{"formula": "Sr7SnTa32O88", "sg": "P312", "xc": "r2SCAN meta-GGA", "formation energy from the elements [eV/atom]": -3.18}
{"formula": "PtZrSi", "sg": "Pnma", "case": "(210) surface", "xc": "RPBE", "O adsorption energy (RPBE) [eV]": -1.61}
{"formula": "Tl₇S₅", "sg": "C2/m", "case": "(203̄) surface", "xc": "r2SCAN meta-GGA", "vacuum work function [eV]": 3.76}
{"formula": "InAsO₃", "sg": "R3m", "xc": "G₀W₀@r²SCAN", "calculated Eg^QP (G₀W₀) [eV]": 5.20}
{"formula": "MnHg₃Ag₈Ge₄O₁₆", "sg": "Imm2", "case": "(101) surface", "xc": "r2SCAN meta-GGA", "surface formation energy [J m-2]": 0.51}
{"formula": "Pb₂TeSe", "sg": "R3̄m", "xc": "derived from a search for surface states (r²SCAN+rVV10)", "surface-to-bulk band gap ratio (semilocal DFT) [%]": 100}
{"formula": "MoHfSb₄", "sg": "Cm", "xc": "r2SCAN meta-GGA", "net magnetization [Bohr magnetons per atom]": 0.00}
{"formula": "InAgPt₂", "sg": "P4/mmm", "xc": "r2SCAN meta-GGA", "elastic shear modulus [GPa]": 58, "Young's modulus [GPa]": 156}
{"formula": "Ni₂LaSi₂", "sg": "I4/mmm", "xc": "DFT (PBEsol)", "density [g/cm3]": 6.54, "formation energy ΔEcp relative to the most competing phases [meV per atom]": 6, "DOS at EF [per eV per atom]": 0.77}
{"formula": "LaYBi", "sg": "I4/mmm", "xc": "r2SCAN meta-GGA", "surface energy of the most stable facet and termination [J m-2]": 0.65}
{"formula": "Mn₅Si", "sg": "C2/m", "case": "(112̄) surface", "xc": "r2SCAN meta-GGA", "surface formation energy [J m-2]": 1.57}
{"formula": "Al₅PtY", "sg": "P4/mmm", "xc": "r2SCAN meta-GGA", "density [g/cm3]": 5.47, "formation energy ΔEcp relative to the most competing phases [meV per atom]": 60, "cohesion energy [eV/atom]": 4.64, "DOS at EF [per eV per atom]": 0.30}
{"formula": "Y2Fe3Al", "sg": "R-3m", "case": "(0001) surface", "xc": "r2SCAN meta-GGA", "vacuum work function [eV]": 3.01}
{"formula": "Mg₄Bi₂O₉", "sg": "P3̄c1", "xc": "r²SCAN+rVV10", "formation energy from the elements [eV/atom]": -2.10}
{"formula": "TiZr₄HfSi₄", "sg": "P4/m", "xc": "r2SCAN meta-GGA", "density [g/cm3]": 6.44, "formation energy ΔEcp relative to the most competing phases [meV per atom]": 15, "cohesion energy [eV/atom]": 6.15, "DOS at EF [per eV per atom]": 0.57}
{"formula": "CdPrRbTe₃", "sg": "Cmcm", "xc": "HSE06 hybrid DFT", "remark": "4f levels left out", "calculated band gap [eV]": 2.11}
{"formula": "Ca₂PN₃", "sg": "Cmc2₁", "case": "(100) surface", "xc": "r2SCAN meta-GGA", "VBM depth below vacuum [eV]": 2.18}
{"formula": "SnPbTl₈Te₆", "sg": "I4/m", "xc": "r²SCAN+rVV10", "net magnetization [Bohr magnetons per atom]": 0.00}
{"formula": "WTa₂", "sg": "I4/mmm", "case": "(105) surface", "xc": "r2SCAN meta-GGA", "surface formation energy [J m-2]": 3.00}
{"formula": "AlCu", "sg": "Pm3̄m", "case": "(110) surface", "xc": "r2SCAN meta-GGA", "vacuum work function [eV]": 4.44}
{"formula": "V₇O₁₃", "sg": "P1̄", "case": "(103) surface", "xc": "r2SCAN meta-GGA", "vacuum work function [eV]": 5.13}
{"formula": "Sn₂MgO₅", "sg": "Cmcm", "case": "temperature: 300, carriers: electrons, doping: 19", "xc": "r2SCAN meta-GGA", "n-type power factor anisotropy at 300 K (AMSET, best-axis peak over worst-axis value at the same doping)": 1.0, "ZT at optimal n-type doping (T = 300 K, assumed κL)": 0.09, "deformation potential constant E1 for electrons [eV]": 6.2, "clamped-ion permittivity ε∞ used for AMSET transport calculations": 3.5, "ε_static as supplied to AMSET": 9.3, "ħω_po [meV]": 66}
{"formula": "U₇Ba₇O₂₄", "sg": "P1", "xc": "r²SCAN+U", "remark": "the magnetic order is undecided", "net magnetization [Bohr magnetons per atom]": 0.05}
{"formula": "TaBe₈Cd₃₁Te₄₀", "sg": "P1", "xc": "r²SCAN+rVV10", "incompressibility [GPa]": 45}
{"formula": "SnMgCu₂Se₄", "sg": "I4̄2m", "case": "neutral Se vacancy defect (VSe)", "xc": "r2SCAN meta-GGA", "total magnetic moment change ΔM upon vacancy formation [μB]": 0.00}
{"formula": "Zr5Si3B", "sg": "P63/mcm", "case": "(21-30) surface", "xc": "r2SCAN meta-GGA", "surface formation energy [J m-2]": 2.00}
{"formula": "CaYAl4", "sg": "F-43m", "case": "(111) surface", "xc": "r2SCAN meta-GGA", "surface formation energy [J m-2]": 1.07}
{"formula": "KGdMo2O8", "sg": "P-1", "xc": "r2SCAN meta-GGA", "elastic shear modulus [GPa]": 28, "Young's modulus [GPa]": 71}
{"formula": "Cu2BeGeS4", "sg": "I-42m", "xc": "DD-r²SCANH with spin-orbit coupling", "calculated band gap [eV]": 1.52}
{"formula": "Ga₂CaO₄", "sg": "Pna2₁", "case": "Ga-site Si (SiGa)", "xc": "a hydrogen-like model (on r²SCAN's band mass)", "remark": "a hydrogen-like estimate", "HSE06 donor ionization energy [eV]": 0.04, "HSE06 trap depth of the deepest defect level, relative to the nearest band edge [eV]": 0.04}
{"formula": "CuAlSeS", "sg": "I212121", "case": "(102) surface", "xc": "r²SCAN+rVV10", "surface formation energy [J m-2]": 0.74}
{"formula": "CuAg₂PTe₄", "sg": "I4̄", "case": "Na interstitial (Naᵢ)", "xc": "a hydrogen-like model (on r²SCAN+rVV10's band mass)", "remark": "a hydrogen-like estimate", "donor ionization energy [eV]": 0.02, "energy separation between the deepest defect level and the nearest band edge [eV]": 0.02}